DFT results

1. zircon (ZrSiO4), (100) facet: the study of adsorption in HSE06 (starting from r2SCAN's structures) adsorption energy of H2O by HSE06 -0.89 eV, adsorption energy of NH3 by HSE06 -1.05 eV, adsorption energy of H2O less that of NH3 by HSE06 0.16 eV